DFT results

- Hg4Zn2S3Te3 in #156, at a pressure of 1.5 GPa: PET-MAD-S 1.6 (machine-learned potential) volume 27.5 Å³/atom
- NbCd3 in Pm-3m: WC density of states within about 0.2 eV of the Fermi level 0.425 states/eV per atom, mean Fermi velocity 4.762 10⁵ m/s, shear modulus (Hill average) 54.94 GPa, Young's modulus (Hill average) 141.6 GPa, elastic constant C11 160.5 GPa, elastic constant C12 87.49 GPa
- CoNi5Cu4 in #123, uniaxial strain ε = -2.4% along [100]: r2SCAN largest spin moment on one atom 1.933 μB
- Pt5Co2Sn in I4/mmm: MACE-MPA-0 (machine-learned potential) lowest optical phonon at the zone centre (negative if imaginary) 62.74 cm⁻¹
- Cs2CdGeO4 in I-4: MACE-MPA-0 (machine-learned potential) (remark: without LO-TO splitting) top optical phonon 698 cm-1
- ordered Mg0.5Cd0.25Zn0.25O in #6: PBEsol static permittivity 7.9
- ordered Al0.5Ga0.5Te in #129, (001)-plane biaxial strain: -1%: v2-sregTM theoretical band gap 0.00 eV
- ScPt5P in P4/mmm: PBEsol (remark: without LO-TO splitting) top optical phonon 355 cm-1
- Ba3GeTe4 in #123: r2SCAN mean electron mass 0.20 m_e
- TaNb5C6 in #155, (0001)-plane biaxial strain: -0.5%: r2SCAN strain normal to the (0001) plane 0.180 %
- Rb2MnFeC6N6 in #225: r2SCAN density 2.542 g/cm³, mean distance to the nearest neighbour 1.595 Å, lattice constant a 10.46 Å, mean distance from the Rb site to its 24 nearest neighbours 3.747 Å
- Cu3VS3Te in R3m: HSE06 theoretical smallest direct gap 2.157 eV, hole mass (harmonic mean over directions) 0.573 m_e
- MAX-phase Mo2GaC: r2SCAN volume 13.3 Å³/atom
- Na2ThSb2 in #164: r2SCAN theoretical smallest direct gap 1.471 eV
- TaW2Se4Te2 in #156: rVV10 energy of formation -0.32 eV/atom
- Co6InSb in #123: SCAN+rVV10 density of states within about 0.2 eV of the Fermi level 0.807 states/eV per atom, spin polarisation near the Fermi level -56.30 %, largest spin moment on one atom 1.792 μB